Computed values

(10$\bar{1}$1)-oriented BaCa$_{2}$P$_{2}$ surface [P$\bar{3}$m1, no. 164], 14.5 Å thick by r2SCAN+D3(BJ)-ATM+SOC (remark: doubtful: it includes the strain energy of another functional's geometry) → E$_{surf}$ 0.6 J/m²